Simulation summary

Q: What does PBEsol give for Ti5MoSi2 (P-4m2, #115)?
A: The electronic density of states near the Fermi level (within about 0.4 eV) is 1.299 states/eV per atom.

Task: estimate the rev-vdW-DF2 result for a neutral Cu-on-Mg antisite in SrMgCu2 (P6_3/mmc, #194) (calculated in a cell of 32 atoms).
Answer: electronic density of states near the Fermi level (within about 0.4 eV) 0.462 states/eV per atom

Task: estimate the PBEsol result for a neutral vacant Ti site in HfTiMoNi (P4mm, #99) (calculated in a cell of 32 atoms).
Answer: electronic density of states near the Fermi level (within about 0.4 eV) 0.897 states/eV per atom

Q: What does r2SCAN+SOC give for Cd replacing Ag in Pd5AgP (P4/mmm, #123) (1-in-4 replacement)?
A: The electronic density of states near the Fermi level (within about 0.4 eV) is 0.459 states/eV per atom.

Task: estimate the r²SCAN result for a neutral vacant P site in CaMnNiP2 (I-4m2, #119) (calculated in a cell of 25 atoms) (remark: doubtful: it relaxed to a cell whose proportions differ from the given one's by over 8%).
Answer: electronic density of states near the Fermi level (within about 0.4 eV) 0.487 states/eV per atom, spin polarization around the Fermi energy 25.06 %, total spin moment per cell 17.77 μB and maximum site-projected spin moment 3.745 μB

Q: What does LDA give for Hf4C2SO (C2/m, #12)?
A: The electronic density of states near the Fermi level (within about 0.4 eV) is 0.265 states/eV per atom.

Q: What does HSE06 give for Pd replacing Ni in D011 nickel trialuminide (1-in-8 replacement)?
A: The electronic density of states near the Fermi level (within about 0.4 eV) is 0.235 states/eV per atom.

Q: What does PBEsol give for TmFe4Si2 (P4_2/mnm, #136)?
A: The electronic density of states near the Fermi level (within about 0.4 eV) is 1.693 states/eV per atom, the spin polarization around the Fermi energy is -53.70 % and the maximum site-projected spin moment is 1.453 μB.